DFT results

PBE0-D3(BJ)/SMD//B3LYP-D4 predicts that the aqueous oxidation of the Si-H bond of Si(SiH3)3-H (a cluster model of silicon) by H2O2 with NH3 (3 further explicit waters, etchant at 1 mol/L, its parts already together, multistep oxidation) (remark: this method missed its lab check) has a Gibbs free energy of the reactant complex relative to the separated reactants at 25 °C of 32.6 kJ/mol, a first transition-state free energy referenced to the reactants at infinite separation (silicon–oxygen bond formation, 25 °C) of 73.6 kJ/mol, a ΔG of the adduct intermediate with respect to the separate reactants at 25 °C of 60.5 kJ/mol, a relative Gibbs energy of TS2 at 25 °C (forming H–O, breaking Si–H and O–O, separated reactants = 0) of 109.4 kJ/mol and a Gibbs energy ΔG of the post-reactive complex relative to the reactants at infinite separation (25 °C) of -379.9 kJ/mol.

ωB97X-D3(BJ) gives gaseous PCl2⁻ (singlet, anion of: phosphorus dichloride) a charge on the P atom from Hirshfeld population analysis (HPA) of -0.38 e and a charge on each chlorine atom by Hirshfeld partitioning of -0.31 e.

rev-vdW-DF2 on r²SCAN+rVV10 geometries predicts that isolated Ru atom on a suspended pristine GaSe monolayer (remark: not checked against measurements) has an E$_{b}$ for penetration through the sheet, from the most stable site of 3.77 eV.

LAK on r²SCAN geometries gives an O atom (bonded to 2 In and 1 Ga; 3.44 Å from the defect) (the higher in coupling of 2 such) at an O vacancy (charge 0; the missing O was bonded to 1 In and 2 Ga; nearest metals Ga at 2.0 Å, In at 2.0 Å, Ga at 2.7 Å, Ga at 3.2 Å and In at 3.5 Å) in indium gallium oxide (amorphous, 3 In per 1 Ga) (remark: such values missed their lab check; a learned potential made the glass) a ¹⁷O quadrupole coupling constant (C_Q) of 5.32 MHz.

PBE0-D3(BJ)/SMD//B3LYP-D4 with no outer waters and a literature proton hydration energy gives the aqueous deprotonation step [WO$_{2}$(C$_{2}$H$_{3}$O$_{2}$)(OH)$_{2}$(H$_{2}$O)]⁻ → [WO$_{2}$(C$_{2}$H$_{3}$O$_{2}$)(OH)$_{3}$]²⁻ + H⁺ (ligand, in any protonation state: acetate) (remark: the same calculation in ωB97M-V/SMD missed its lab check; the method's mean absolute error on like measurements is 4.1 log units) an acid dissociation constant (pKa) at 25 °C of 13.0.

r²SCAN+rVV10//rev-vdW-DF2 predicts that the reaction Ru(C6H6)* → Ru(cyclo[CCHCHCHCHCH])* + H* on Ru(0001) (remark: this method puts whole depositions too far uphill) has a ΔE$_{r}$ (each adsorbed species calculated separately) of -0.34 eV.

one-shot HSE06 on r²SCAN+rVV10 orbitals and geometries predicts that a T-phase (P42/nmc) HfO$_{2}$ (110) film with 4 layers of metal ions and vacuum on both sides (indexed on a 3.6 × 3.6 × 5.2 Å cell, in-plane lattice relaxed, with areas as cut, bare, held to its symmetry) (remark: not checked against measurements) has an energy of the parent bulk crystal relative to the bulk monoclinic (P21/c) phase of 155.5 meV per cation.

HSE06 on r²SCAN geometries predicts that an O atom (bonded to 2 In and 1 Ga; 1.69 Å from the defect) at interstitial H (charge -1; as a hydroxyl; nearest metals Zn at 2.3 Å, Ga at 2.4 Å, Zn at 2.7 Å, In at 2.8 Å and Ga at 2.8 Å) in amorphous InGaZnO_x (In/Ga/Zn molar ratio 3/1/2) (remark: such values missed their lab check; a learned potential made the glass; it may ionize in a larger cell; metals trap two of the electrons, and in HSE06 such forms are almost never as stable as charge +1; includes a lasting rearrangement of the glass) has a ¹⁷O quadrupole coupling constant (C_Q) of 4.39 MHz.

r²SCAN with semicore states predicts that an O atom (bonded to 3 In and 1 Zn at 1.93 to 2.34 Å) in amorphous InGaZnO_x (In/Ga/Zn molar ratio 2/1/2) (defect-free, quenched sample 4) (remark: such values missed their lab check; a learned potential made the glass) has a ¹⁷O quadrupole coupling constant (C_Q) of -1.32 MHz.

r2SCAN meta-GGA predicts that a Zn atom (bonded to 4 O; 3.60 Å from the defect) at interstitial H (charge +1; as a hydroxyl; nearest metals Zn at 2.4 Å, In at 2.5 Å, In at 2.7 Å, In at 2.7 Å and Zn at 3.6 Å) in low-density amorphous InGaZnO$_{4}$ (5.24 g/cm³) (remark: such values missed their lab check; a learned potential made the glass) has a QCC C_Q for Zn-67 of -22.1 MHz and an EFG tensor asymmetry of 0.38.

r²SCAN+rVV10 predicts that the reaction Si2H6(g) → SiH3* + SiH3* (dissociative adsorption) at the two atoms of one dimer (bare Ge and bare Ge) on otherwise Cl-covered Ge(001)-2×1 (2.56 nm² cell) (remark: the saddle may be that of another motion) has a ΔZPE‡ (transition state minus adsorbed state) of -0.01 eV and a ZPE correction to the apparent activation barrier, measured from the separated reactants of 0.03 eV.

DD-RSH-CAM gives an interstitial cobalt atom in sinoite (disilicon dinitride oxide) (remark: a lower state may be missing; the carriers may be the host's own; a charge may not be stable; this method missed its lab check) a lowest stable net charge of -3 e.